We ran DFT-PBEsol on randomly placed Al atoms on La sites in Al2La (space group Fd-3m) (5.9 per 100 lattice sites, or 18% of the La sites) and found that its RMS atomic displacement from lattice sites is 0.16 Å and its max. principal strain vs. ideal crystal of equal volume, any cell, ±2 % points is 0.9 %.